DFT results

Hf₂WNbO₈ (space group Cmmm) | DFT-PBEsol (remark: doubtful: it includes the strain energy of another functional's geometry) | ΔE_f -2.87 eV atom⁻¹
B₂NAs (space group P6̄m2) | rev-vdW-DF2 (remark: doubtful: two programs disagree under rev-vdW-DF2) | ΔE_f 0.64 eV atom⁻¹
BaSrZr₂O₆ (space group Pmm2) | DFT-PBE (remark: doubtful: it includes the strain energy of another functional's geometry) | ΔE_f -3.26 eV atom⁻¹
ordered MoS₀.₅Se₁.₅ (space group P3̄m1), P3̄m1 ordering, 5% unlike pairs | PET-OMAD-S+D3(BJ) (machine-learned potential) | ΔE_f -0.79 eV atom⁻¹
W₂CoAg (space group Pmmm) | DFT-PBE | ΔE_f 0.48 eV atom⁻¹
beta-Sn3N4 (space group P63/m) | DFT-PBE | ΔE_f 0.44 eV atom⁻¹
Cs₂RbMnF₅ (space group P4/mbm) | PBE+U | ΔE_f -2.83 eV atom⁻¹
Sn₂BiTaO₆ (space group P4/mmm) | MACE-MPA-0 (machine-learned potential) | ΔE_f -1.58 eV atom⁻¹
HfTa4C5 (space group C2/m) | DFT-PBEsol | ΔE_f -0.77 eV atom⁻¹
ordered PtGe₀.₁₂₅Si₀.₈₇₅ (space group Cm) | DFT-PBEsol | ΔE_f -0.71 eV atom⁻¹
ZrSSe, sheet | DFT (LDA) | ΔE_f -1.52 eV atom⁻¹
Hf₃GeO₈ (space group P2/m) | MACE-MPA-0 (machine-learned potential) | ΔE_f -3.18 eV atom⁻¹
KLiNb₂O₆ (space group R3m) | DFT (LDA) (remark: doubtful: it includes the strain energy of another functional's geometry) | ΔE_f -2.50 eV atom⁻¹
InGa₂AlSe₆ (space group R3) | DFT-PBEsol | ΔE_f -0.52 eV atom⁻¹
Sc₅RuN₆ (space group P3̄m1) | DFT-r2SCAN (remark: doubtful: it includes the strain energy of another functional's geometry) | ΔE_f -1.78 eV atom⁻¹
CsCl-type CoSi (space group Pm-3m) | DFT-PBE | ΔE_f -0.37 eV atom⁻¹ [experiment: CoSi (P213): formation enthalpy = -0.5203 eV/atom (298 K)]
In2O3 (space group Pbcn) | DFT-PBEsol (remark: doubtful: it includes the strain energy of another functional's geometry) | ΔE_f -1.64 eV atom⁻¹ [experiment: In2O3 (Ia-3): formation enthalpy = -925.27 kJ/mol, or -1.918 eV/atom (298 K)]
VB (space group Fm-3m) | DFT-PBEsol | ΔE_f -0.45 eV atom⁻¹ [experiment: VB (Cmcm): formation enthalpy = -138.49 kJ/mol (298 K)]
MgCdHfGeO₆ (space group R3) | revPBE (remark: doubtful: it includes the strain energy of another functional's geometry) | ΔE_f -2.06 eV atom⁻¹
NaLiCu2Se2 (space group Immm) | DFT-PBEsol | ΔE_f -0.47 eV atom⁻¹
YAgOSe (space group R3m) | DFT-PBE (remark: doubtful: it includes the strain energy of another functional's geometry) | ΔE_f -1.61 eV atom⁻¹
Mn₄CP₂ (space group P6̄2m) | DFT-PBE | ΔE_f -0.36 eV atom⁻¹
macedonite (lead(II) titanate) | DFT-PBE (remark: doubtful: it relaxed to a cell whose proportions differ from the given one's by over 8%) | ΔE_f -2.30 eV atom⁻¹ [experiment: formation enthalpy = -1195 kJ/mol (298 K)]
Pb₃SnSe₂Te₂ (space group Pmmm) | rSCAN (remark: doubtful: it includes the strain energy of another functional's geometry) | ΔE_f -0.48 eV atom⁻¹
ordered ReS₁.₅Se₀.₅ (space group P3m1) | r2SCAN+rVV10 (remark: doubtful: it includes the strain energy of another functional's geometry) | ΔE_f -0.31 eV atom⁻¹
BaPbZr₂O₆ (space group Pm) | DFT-PBE (remark: doubtful: it includes the strain energy of another functional's geometry) | ΔE_f -3.05 eV atom⁻¹
ordered CdS₀.₇₅Te₀.₂₅ (space group P3m1) | PET-MAD-S 1.6 (machine-learned potential) | ΔE_f -0.73 eV atom⁻¹
GeHfN₂ (space group R3̄m) | DFT-PBE (remark: doubtful) | ΔE_f -0.54 eV atom⁻¹
HfSnS4 (space group Pc) | PET-OMat-S (machine-learned potential) | ΔE_f -0.82 eV atom⁻¹
MgZn₂O₃ (space group C2) | DFT-PBEsol | ΔE_f -1.89 eV atom⁻¹
InAl₂PAs₂ (space group Imm2) | MS2 (remark: doubtful: it includes the strain energy of another functional's geometry) | ΔE_f -0.50 eV atom⁻¹
ordered Cs₀.₅Rb₀.₅Br (space group R3̄m) | RPBE | ΔE_f -1.82 eV atom⁻¹